{"compound": "trirutile CuTa2O6", "system": "uniaxial [110] strain of -1.5%", "method": "DFT (r2SCAN)", "a [angstrom]": 4.748, "unit-cell parameter c [angstrom]": 9.138, "volumetric mass density [g/cm^3]": 8.406, "mean nearest-neighbor separation [angstrom]": 1.989, "shortest Cu–X distance (X in the first shell) [angstrom]": 2.032, "longest Cu–neighbour distance in the first coordination sphere [angstrom]": 2.167}
{"compound": "ZrTiPd2Si2", "space_group": "R3m", "method": "hybrid DFT (HSE06)", "a [angstrom]": 4.197, "unit-cell parameter c [angstrom]": 20.63, "volumetric mass density [g/cm^3]": 6.459, "mean nearest-neighbor separation [angstrom]": 2.522, "shortest Si–X distance (X in the first shell) [angstrom]": 2.481, "longest Si–neighbour distance in the first coordination sphere [angstrom]": 3.001}
{"compound": "Cr2MoVN4", "space_group": "P-6m2", "method": "DFT (r2SCAN)", "a [angstrom]": 2.764, "unit-cell parameter c [angstrom]": 10.50, "volumetric mass density [g/cm^3]": 7.335, "mean nearest-neighbor separation [angstrom]": 2.054, "shortest Mo–X distance (X in the first shell) [angstrom]": 2.121, "longest Mo–neighbour distance in the first coordination sphere [angstrom]": 2.121}
{"compound": "Mg3Zn3S5Se", "space_group": "P1", "system": "uniaxial [100] strain of -2.4%", "method": "hybrid DFT (HSE06)", "a [angstrom]": 6.691, "lattice parameter b [angstrom]": 6.886, "unit-cell parameter c [angstrom]": 7.518, "volumetric mass density [g/cm^3]": 3.254, "mean nearest-neighbor separation [angstrom]": 2.377, "shortest Mg–X distance (X in the first shell) [angstrom]": 2.426}
{"compound": "Co5AlCu", "space_group": "I4mm", "method": "DFT-PBEsol", "a [angstrom]": 2.557, "unit-cell parameter c [angstrom]": 23.25, "volumetric mass density [g/cm^3]": 8.417, "mean nearest-neighbor separation [angstrom]": 2.426, "shortest Al–X distance (X in the first shell) [angstrom]": 2.460, "longest Al–neighbour distance in the first coordination sphere [angstrom]": 2.557}
{"compound": "delta-Pd2Al3", "space_group": "P-3m1", "system": "uniaxial [1-100] strain of +2%", "method": "DFT (r2SCAN)", "a [angstrom]": 4.273, "unit-cell parameter c [angstrom]": 5.143, "volumetric mass density [g/cm^3]": 6.083, "mean nearest-neighbor separation [angstrom]": 2.527, "shortest Al–X distance (X in the first shell) [angstrom]": 2.518, "longest Al–neighbour distance in the first coordination sphere [angstrom]": 3.096, "experimental value": "unstrained Pd2Al3 (P-3m1): density = 6.132 g/cm³ (X-ray); unstrained Pd2Al3 (hexagonal, P-3m1): a = 4.216, c = 5.166 Å (X-ray diffraction)"}
{"compound": "Mn5Fe3", "space_group": "Cmmm", "method": "DFT-PBEsol", "remark": "doubtful", "a [angstrom]": 6.874, "unit-cell parameter c [angstrom]": 3.435, "mean nearest-neighbor separation [angstrom]": 2.421}
{"compound": "In4GaAlN6", "space_group": "P3", "method": "DFT (r2SCAN)", "a [angstrom]": 5.902, "unit-cell parameter c [angstrom]": 5.538, "volumetric mass density [g/cm^3]": 6.362, "mean nearest-neighbor separation [angstrom]": 2.006}
{"compound": "Cd2Sn2PSb3", "space_group": "C2", "method": "DFT (r2SCAN)", "a [angstrom]": 14.05, "lattice parameter b [angstrom]": 6.436, "unit-cell parameter c [angstrom]": 6.375, "volumetric mass density [g/cm^3]": 5.511, "mean nearest-neighbor separation [angstrom]": 2.665, "β (conventional cell) [deg]": 116.2}
{"compound": "HfNiGa", "space_group": "P-62m", "system": "+2% uniaxial strain along [0001]", "method": "DFT (r2SCAN)", "a [angstrom]": 6.766, "unit-cell parameter c [angstrom]": 3.442, "volumetric mass density [g/cm^3]": 11.21, "mean nearest-neighbor separation [angstrom]": 2.551, "shortest Ga–X distance (X in the first shell) [angstrom]": 2.456, "longest Ga–neighbour distance in the first coordination sphere [angstrom]": 2.545}
{"compound": "Ba2PtCu", "space_group": "R3m", "method": "DFT (r2SCAN)", "a [angstrom]": 4.497, "unit-cell parameter c [angstrom]": 25.34, "volumetric mass density [g/cm^3]": 5.987, "mean nearest-neighbor separation [angstrom]": 2.940, "shortest Pt–X distance (X in the first shell) [angstrom]": 2.596, "longest Pt–neighbour distance in the first coordination sphere [angstrom]": 2.596}
{"compound": "Fe2CoNi", "space_group": "P4/mmm", "method": "DFT-PBEsol", "a [angstrom]": 2.875, "unit-cell parameter c [angstrom]": 5.308, "volumetric mass density [g/cm^3]": 8.677, "mean nearest-neighbor separation [angstrom]": 2.427, "shortest Fe–X distance (X in the first shell) [angstrom]": 2.426, "longest Fe–neighbour distance in the first coordination sphere [angstrom]": 2.875}